Computed values

[r2SCAN+rVV10] Ag2SeO3 in P21/c: shear modulus = 9 GPa, Young's modulus = 27 GPa